{"compound": "amorphous indium gallium zinc oxide with an atomic ratio of In:Ga:Zn = 3:1:2", "system": "O atom (bonded to 2 In and 1 Ga; 3.15 Å from the defect) at two interstitial H from a split H2 (charge 0; as one H on metal and a hydroxyl; the metals nearest to either H are Zn at 1.6 Å, Zn at 1.9 Å, Ga at 2.3 Å, Zn at 2.5 Å and In at 2.7 Å)", "method": "HSE06 on r2SCAN geometries", "remark": "such values missed their lab check; a learned potential made the glass; includes a lasting rearrangement of the glass", "quadrupole coupling C_Q of ¹⁷O [MHz]": 4.06}
{"compound": "Ge(100)-(2×1) slab fully Br-capped at the dimers, one Br per dimer atom", "system": "etch step (*Ge)2(*GeBr)GeBr + F(g) → (*Ge)2GeBrF + *GeBr• (F• breaking the Ge-Ge dimer bond), 1.28 nm² cell", "method": "rev-vdW-DF2//r2SCAN+rVV10", "remark": "not checked against measurements", "reaction energy (from the separated reactants to the product) [eV]": -2.99, "reaction energy (from the separated reactants to the product, at the best site found) [eV]": -3.41}
{"compound": "HfO2 (amorphous, 6.7 surface OH per nm²)", "system": "Hf atom (in C6H16HfN2; bonded to 2 N, and to 3 O of the surface) of the adsorbed product of the step O-H* + O-Hf(NEtMe)3* → (O)2Hf(NEtMe)2* + HNEtMe (earlier: Hf(NEtMe)4 binds at O-H and loses NEtMe as HNEtMe), coverage 0.84 per nm²", "method": "r2SCAN on r2SCAN+rVV10 geometries", "remark": "one small patch, and a learned potential made the glass; the product may have lower forms", "Bader charge of Hf (ground state) [e]": 2.48, "Bader charge of Hf (with the core hole, counting its charge) [e]": 2.53, "adsorbate's gain of Bader electrons with the core hole (which overstates the charge transfer)": 0.39}
{"compound": "fivefold site on the (01-12) surface of CrF3", "system": "reaction Cr(CH3)2* + F* + Al(CH3)3(g) → Cr(CH3)3* + AlF(CH3)2(g) at a top Cr atom (originally bonded to 5 F), 1.27 nm² cell", "method": "HSE06-D3(BJ)//r2SCAN+rVV10", "remark": "not checked against measurements; a state may be metastable; includes a rearrangement of the surface", "reaction energy of the ligand's uptake [eV]": 1.48}
{"compound": "reaction Ru(Me-amd)2(CO)2* → Ru(CH3NC(CH3)NCH2)(Me-amd)(CO)2* + H* on Ru(10-15) precovered with 5.9 CH3 per nm²", "system": "1.69 nm² cell, Me-amd: N,N'-dimethylacetamidinate", "method": "harmonic transition-state theory on RPBE//rev-vdW-DF2", "remark": "the layer rearranges into a higher form than its reference, and a lower one may exist; the search may have missed a lower arrangement of the layer; may be too fast, as any rise to the separated fragments isn't counted", "log10 of the reaction probability per collision from the gas (300 °C, if the layer doesn't block it)": -51.1}
{"compound": "Ir", "space_group": "No. 225", "system": "ruthenium impurity atom on the (111) facet, unreconstructed, with the B step (close-packed, with a triangular microfacet), on the vicinal (332) surface with terraces 12.5 Å wide, one Ru per 8.1 Å of step, relative to Ru in place of a top-layer Ir atom in the terrace's middle", "method": "r2SCAN+rVV10 on rescaled PBEsol geometries", "remark": "not checked against measurements; relaxed with another moment than this method's; a lower electronic state may be missing", "site energy (in place of a step-edge Ir atom) [eV]": -0.08, "site energy (in place of a top-layer Ir atom at the step's foot) [eV]": -0.11, "site energy (attached to the step as an adatom, with the extra Ir atom at the bulk's energy) [eV]": 0.54, "site energy (as an adatom on the terrace, with the extra Ir atom at the bulk's energy) [eV]": 1.58}
{"compound": "hexagonal La2O3", "space_group": "No. 164", "system": "H_{i}–Al_{La} pair, charge +1, C1 but nearly Cs symmetry, local vibrational mode: the 4th highest of 7", "method": "r2SCAN meta-GGA", "share of the mode's kinetic energy (on the defect's Al)": 0.40, "share of the mode's kinetic energy (on an O 1.79 Å from the defect's Al)": 0.25, "share of the mode's kinetic energy (on an O 1.80 Å from the defect's Al)": 0.19, "share of the mode's kinetic energy (on the defect's H)": 0.10, "angle of the motion from the c axis (for the defect's Al) [degrees]": 82}
{"compound": "amorphous InGaZnO4", "system": "Zn atom (neighbours O at 1.90, 1.92 and 2.01 Å; nearest metal In at 2.95 Å; 1.65 Å from the defect) with the most spin in its sphere at an O vacancy with one H 3.5 Å away (charge 0; as H on metal; the missing O was bonded to 1 In, 1 Ga and 2 Zn; the metals nearest to the vacant site are Zn at 1.6 Å, Ga at 2.1 Å, Zn at 2.2 Å, Zn at 2.2 Å and Zn at 3.6 Å)", "method": "r2SCAN meta-GGA", "remark": "a learned potential made the glass; this form is never the stable one in HSE06", "net s spin on the atom (in its PAW sphere) [electrons]": 0.029, "net p spin on the atom (in its PAW sphere) [electrons]": 0.040, "net d spin on the atom (in its PAW sphere) [electrons]": 0.008}
{"compound": "interstitial carbon near the 4H-SiC(1-100)/SiO2 interface", "system": "1.0 Å into the amorphous SiO2 from interface 2, bonded to 1 C + 1 O at charge +2, bonded to 1 C + 1 O + 1 Si at charge -2", "method": "HSE06 hybrid DFT", "remark": "one site in one model; one charge is only metastable; not converged with the cell's size; this method missed its lab check", "transition level above valence band of 4H-SiC (-1/-2) [eV]": 4.07, "transition level below conduction band of 4H-SiC (-1/-2) [eV]": -0.93, "transition level above valence band of amorphous SiO2 (-1/-2) [eV]": 6.54, "transition level below conduction band of amorphous SiO2 (-1/-2) [eV]": 0.93}
{"compound": "V_Al near the SiO2/Al0.25Ga0.75N interface on the polar faces of Al0.25Ga0.75N", "system": "3.1 Å into the Al0.25Ga0.75N from interface 1, the metal face, (0001), of Al0.25Ga0.75N against SiO2, at a site bonded to 4 N", "method": "HISS", "remark": "one site in one model; not converged with the cell's size; the same calculation in HSE06 missed its lab check", "effective correlation energy U (charge -1) [eV]": 0.68}
{"compound": "layered hexagonal (held flat) Al0.67Sc0.33N with Zn on 4.17% of the cation sites and O on 4.17% of the anion sites", "system": "stress-free, one quasi-random Al30Sc16Zn2N46O2 cell", "method": "r2SCAN+rVV10", "effective coordination number of N": 4.5, "mean bond length of N [Å]": 2.011, "effective coordination number of O": 4.4, "mean bond length of O [Å]": 2.091}
{"compound": "bare AlN(10-10)", "system": "surface Al atom (bonded to 3 N, and to N of the adsorbate; level with the adsorbate-free surface's top heavy atom; Al-N 1.80 to 1.89 Å, Al-adsorbate N 2.00 Å; one of 3 alike) beside reacted Ta(NMe2)5 (split into C8H24N4Ta (on Al and N) and C2H6N (on Al)), coverage 0.59 per nm²", "method": "PBEsol ΔSCF on r2SCAN+rVV10 geometries", "remark": "its lab check passed, but had no case like this; other products may be lower", "core-level Al 2p3/2 binding-energy shift (relative to the substrate's own line) [eV]": 0.13}
{"compound": "dissociation of adsorbed SiH2I2 into SiH2I* and I* on Si-terminated Mo5Si3(110)", "method": "rev-vdW-DF2", "remark": "the barrier may be too low, as DFT didn't follow the whole path; it probably has a faster way to split", "Si-I distance in the transition state (breaking bond) [Å]": 3.46, "magnitude of the transition state's imaginary frequency (rigid slab) [cm-1]": 22, "net Bader charge on the adsorbate in the transition state [e]": -0.52, "zero-point correction to the forward barrier [eV]": -0.02}
{"compound": "CCCHCCC* dissociation to CCHCC* and C2* on Al–Ir-terminated IrAl(110) with an adlayer of 15.6 Al atoms nm⁻²", "system": "1.02 nm² cell", "method": "optB88-vdW//rev-vdW-DF2", "remark": "the same calculation in rev-vdW-DF2 missed its lab check on clean surfaces' barriers; the surface itself rearranges; an adsorbed state may be short-lived; the barrier may be too high, as the path starts above the reactants' lowest state", "activation barrier from the adsorbed reactant [eV]": 2.05, "reverse activation barrier from the separately adsorbed products [eV]": 1.49}
{"compound": "amorphous In-Zn-O with In:Zn = 1:1", "system": "Zn atom (bonded to 4 O; 3.75 Å from the defect) at interstitial H (charge -1; as H on metal; nearest metals Zn at 1.7 Å, Zn at 1.8 Å, Zn at 2.8 Å, Zn at 3.1 Å and In at 3.5 Å)", "method": "r2SCAN meta-GGA", "remark": "such values missed their lab check; a learned potential made the glass; usually not the lowest form at this charge", "quadrupole coupling C_Q of ⁶⁷Zn [MHz]": 15.4, "field-gradient asymmetry η": 0.14}
{"compound": "wurtzite GaN", "space_group": "No. 186", "system": "Si_{Ga}–Fe_{Ga} pair, charge +1, spin 5/2, about C1 symmetry, nucleus: Ga with 4 N at 1.94 to 1.96 Å, 3.19 Å from the atom with the most spin", "method": "DD-PBE0 on HSE06 geometries", "quadrupole coupling eQVzz/h of ⁶⁹Ga [MHz]": 4.88, "net spin on the atom (in its Voronoi cell) [electrons]": 0.010}
{"compound": "P substituting for one Si atom at a depth of 0.7 Å in Si/Ti-terminated TiSi(210)", "system": "axes b < c < a", "method": "r2SCAN+rVV10 on rescaled rev-vdW-DF2 geometries", "remark": "the same calculation in rev-vdW-DF2 missed its lab check on pure metals", "substitution energy (P taken from gaseous PH3 minus 3/2 H2, Si returned to solid Si) [eV]": -0.93, "segregation energy (from the like site 5.0 Å deep, negative if this site is favored) [eV]": -0.23}
{"compound": "La,Ta-codoped polar orthorhombic Hf0.5Zr0.5O2 (Pca2₁) with 6.25% La and 6.25% Ta on the cation sites", "system": "(001) film at -2% biaxial strain, one quasi-random Hf14Zr14La2Ta2O64 cell, uniform polarization reversal with oxygen crossing the cation planes, through Pbcm", "method": "r2SCAN+rVV10", "volume per cation site (at the transition state) [Å³]": 33.05, "calculated band gap (at the transition state) [eV]": 4.03}
{"compound": "hydroxylated α-Al2O3(0001) surface with 15.3 bridging OH groups per nm²", "system": "C atom (in a molecule with no bond to the surface; bonded to 2 H, C and Ru; one of 2 alike) of intact adsorbed (2,4-dimethylpentadienyl)(ethylcyclopentadienyl)ruthenium, coverage 0.73 per nm²", "method": "PBEsol ΔSCF on r2SCAN+rVV10 geometries", "remark": "not checked against measurements", "core-level C 1s binding-energy shift (relative to C bonded to 2 H, C and Ru in gaseous Ru(EtCp)(dmpd)) [eV]": -1.05}
{"compound": "h-BN", "system": "v_{N} defect, net spin 0 μB at charge +1 and 1 μB at charge 0", "method": "HISS", "mass-weighted displacement ΔQ between the charge states (+1/0) [amu^½ Å]": 2.00, "largest displacement of an atom between the charge states (+1/0) [Å]": 0.33}
{"compound": "amorphous Ga-Zn-O with Ga:Zn = 1:5", "system": "O atom (neighbours Ga at 1.87 Å (which has 5 O), Zn at 1.91 Å (4 O), Zn at 1.96 Å (4 O)), defect-free, quenched sample 1, 1 eV broadening, energy scale calibrated to ZnO's measured peak", "method": "LAK with a full core hole on r2SCAN geometries", "remark": "not checked against measurements; a learned potential made the glass", "peak cross-section of the O K-edge absorption (1st of 2 peaks) [Mb]": 1.23, "peak cross-section of the O K-edge absorption (2nd of 2 peaks) [Mb]": 0.43}
{"compound": "SiO2(101) (α-cristobalite, 4.9 single silanols/nm²)", "system": "band of the C-C stretch of CH3 bonded to C (the lower in wavenumber of 2 such; one mode per cell) at the reacting site after the step O-HfCl3* + iPrOH → O-HfCl2(OiPr)* + HCl (earlier: HfCl4 binds at O-H and loses Cl as HCl), 1.6 nm² cell", "method": "DFT (PBEsol)", "remark": "such values missed their lab check in r2SCAN+rVV10; another conformer than in r2SCAN+rVV10; the product may have lower forms", "harmonic wavenumber [cm-1]": 859}
{"compound": "w-BeO:Zn with Zn at 8.33% of cation sites", "system": "stress-free, one quasi-random Be44Zn4O48 cell, uniform polarization reversal through the layered hexagonal structure", "method": "DFT-LDA", "remark": "the same calculation in r2SCAN+rVV10 missed its lab check; real films switch at far lower fields", "intrinsic coercive field from the path's steepest slope (forward) [MV/cm]": 46.2, "intrinsic coercive field from the path's steepest slope (backward) [MV/cm]": 46.3}
{"compound": "O vacancy with 2 added H atoms near the amorphous HfO2/amorphous InGaZnO4 interface", "system": "2.0 Å into the amorphous InGaZnO4 from interface 2", "method": "TASK", "remark": "one site in one model; a metastable level in HSE06; the passivant doesn't stay bonded at the defect; the same calculation in HSE06 missed its lab check", "transition level above valence band of amorphous InGaZnO4 (+3/+2) [eV]": 1.33}